With optB88-vdW//rev-vdW-DF2, we obtain for the HCOOH* → HCOO* + H* step on ruthenium(0001) carrying 3.1 preadsorbed N,N'-dimethylacetamidinate (Me-amd) ligands per nm² (1.59 nm² cell, Me-amd: N,N'-dimethylacetamidinate) (remark: the same calculation in rev-vdW-DF2 missed its lab check on clean surfaces' barriers; any barrier to entering the layer is left out) a TS energy vs. gas-phase reactant of -0.43 eV.
With optB88-vdW//rev-vdW-DF2, we obtain for the reaction Ni(tmeda)Cl2* → Ni(tmeda)Cl* + Cl* on Ni/Si-terminated NiSi(111) precovered with 2.6 Si per nm² (1.54 nm² cell, tmeda: tetramethylethylenediamine) (remark: the same calculation in rev-vdW-DF2 missed its lab check on clean surfaces' barriers; the surface itself rearranges; further bonds break past the saddle) a TS energy vs. gas-phase reactant of -1.85 eV.
With optB88-vdW//rev-vdW-DF2, we obtain for the SiH3SiHSiH3–H bond-breaking step Si3H8* → SiH3SiHSiH3* + H* on Si-terminated TaSi2(10-12) with 3.9 N(CH3)2 nm⁻² preadsorbed (surface cell area 1.53 nm²) (remark: the same calculation in rev-vdW-DF2 missed its lab check on clean surfaces' barriers; the saddle has no imaginary mode on a rigid slab; the layer rearranges into a higher form than its reference, and a lower one may exist; the saddle is mainly another motion than the bond's breaking) a TS energy vs. gas-phase reactant of 0.57 eV.
With optB88-vdW//rev-vdW-DF2, we obtain for CH3CH2I(ads) → C2H5(ads) + I(ads) on MeCp-covered Rh(111) (1.9 MeCp/nm²) (surface cell area 1.57 nm²) (remark: the same calculation in rev-vdW-DF2 missed its lab check on clean surfaces' barriers; any barrier to entering the layer is left out) a TS energy vs. gas-phase reactant of -0.83 eV.
With rev-vdW-DF2, we obtain for AlH(CH3)2* ⟶ AlH(CH3)* + CH3* on Al/Ir-terminated IrAl(110) with a PF3 areal density of 2.9 per nm² (surface cell area 1.02 nm²) (remark: this method missed its lab check on clean surfaces' barriers; the layer rearranges into a higher form than its reference, and a lower one may exist) a TS energy vs. gas-phase reactant of -2.23 eV.
Calculations on the reaction CoCp(CO)2* → Co(CO)2* + (Cp)* on Co/Si-terminated CoSi(100) precovered with 14.1 Si per nm² (surface cell area 1.56 nm²) with RPBE//rev-vdW-DF2 (remark: the barrier may be too high, as the path starts above the reactants' lowest state; the surface itself rearranges; DFT didn't follow the whole path) yield a TS energy vs. gas-phase reactant of 0.55 eV.
Calculations on the reaction Mo(PhEt)2* → Mo(PhEt)* + PhEt* on Mo(110) precovered with 9.1 CO per nm² (1.75 nm² cell, PhEt: ethylbenzene) with optB88-vdW//rev-vdW-DF2 (remark: the same calculation in rev-vdW-DF2 missed its lab check on clean surfaces' barriers; the path may rise further; any barrier to entering the layer is left out; only an estimate, as no saddle converged) yield a TS energy vs. gas-phase reactant of -1.00 eV.
With r2SCAN+rVV10//rev-vdW-DF2, we obtain for the reaction AlH(CH3)2* → Al(CH3)2* + H* on Al/Sc-terminated Al3Sc(111) precovered with 8.6 Cl per nm² (1.16 nm² cell) (remark: the same calculation in rev-vdW-DF2 missed its lab check on clean surfaces' barriers; the saddle has no imaginary mode on a rigid slab; the layer rearranges into a higher form than its reference, and a lower one may exist; any barrier to entering the layer is left out) a TS energy vs. gas-phase reactant of -1.37 eV.
With optB88-vdW//rev-vdW-DF2, we obtain for the reaction Ru(Me-amd)2(CO)2* → Ru(CH3NC(CH3)NCH2)(Me-amd)(CO)2* + H* on Al-terminated RuAl(100) precovered with 1.9 CH3CH(CH2)CH3 per nm² (1.61 nm² cell, Me-amd: N,N'-dimethylacetamidinate) (remark: the same calculation in rev-vdW-DF2 missed its lab check on clean surfaces' barriers; any barrier to entering the layer is left out) a TS energy vs. gas-phase reactant of -1.67 eV.
Calculations on the splitting of surface-bound W(CH3)6 into adsorbed W(CH2)(CH3)5 and one hydrogen adatom on the silicon-terminated (112) face of tetragonal WSi2 precovered with 6.4 chlorine atoms per square nanometer (surface cell area 1.24 nm²) with r2SCAN+rVV10//rev-vdW-DF2 (remark: the same calculation in rev-vdW-DF2 missed its lab check on clean surfaces' barriers; the layer has a lower arrangement that the search missed; the surface itself rearranges; the layer rearranges into a higher form than its reference, and a lower one may exist; may include a further rebuilding of the surface; only an estimate, as no saddle converged) yield a TS energy vs. gas-phase reactant of 0.65 eV.
Calculations on SiCl3OCH(CH3)2* dissociating to CH3CH(CH3)O* + SiCl3* on Si/Ti-terminated C54 TiSi2(131) in the a < b < c axis convention with RPBE//rev-vdW-DF2 (remark: the path may rise further; a lower path, on which other bonds change too, may exist; only an estimate, as no saddle converged; further bonds break past the saddle) yield a TS energy vs. gas-phase reactant of 1.23 eV.
Calculations on the reaction Ti(CH3)Cl3* → Ti(CH3)Cl2* + Cl* on Al-terminated γ-TiAl(110) precovered with 8.8 Cl per nm² (surface cell area 1.37 nm²) with r2SCAN+rVV10//rev-vdW-DF2 (remark: the same calculation in rev-vdW-DF2 missed its lab check on clean surfaces' barriers; the surface itself rearranges; counts from the reactant's rearranged layer; the top may be too high, as its layer is in a higher form than the reactant's; the search may have missed a lower arrangement of the layer; may include a further rebuilding of the surface; the layer is metastable; only an estimate, as no saddle converged; the slab's lower magnetic state isn't used) yield a TS energy vs. gas-phase reactant of 2.22 eV.
With RPBE//rev-vdW-DF2, we obtain for the surface reaction Ir(CH2CHCH2)(CO)3_ads → Ir(CH2CHCH)(CO)3_ads + H_ads on Ir(111) with 7.4 × 10¹⁴ cm⁻² of preadsorbed O (surface cell area 1.61 nm²) (remark: the barrier may be far too high, as the path may not begin at the reactant's lowest pose) a TS energy vs. gas-phase reactant of 1.39 eV.
With rev-vdW-DF2, we obtain for the reaction SiH3Cl* → SiH3* + Cl* on Si-terminated NiSi2(111) precovered with 1.7 PF3 per nm² (1.15 nm² cell) (remark: this method missed its lab check on clean surfaces' barriers; any barrier to entering the layer is left out; only an estimate, as no saddle converged) a TS energy vs. gas-phase reactant of 0.11 eV.
Calculations on SiH3Cl* ⟶ SiH3* + Cl* on a 9.1 nm⁻² Cl-precovered, Si-terminated NbSi2(10-12) surface (surface cell area 1.53 nm²) with optB88-vdW//rev-vdW-DF2 (remark: the same calculation in rev-vdW-DF2 missed its lab check on clean surfaces' barriers; the layer has a lower arrangement that the search missed; the barrier may be too high, as the path starts above the reactants' lowest state; the surface itself rearranges; counts from the reactant's rearranged layer; the top may be too high, as its layer is in a higher form than the reactant's; the search may have missed a lower arrangement of the layer; may include a further rebuilding of the surface) yield a TS energy vs. gas-phase reactant of 2.10 eV.
With RPBE//rev-vdW-DF2, we obtain for the reaction SiCl3N(CH3)2* → SiCl2N(CH3)2* + Cl* on Si/Ti-terminated Ti5Si3(0001) (remark: the program warned about an electronic state; the saddle is mainly another motion than the bond's breaking; the top lies below the separated reactants or products) a TS energy vs. gas-phase reactant of 0.25 eV.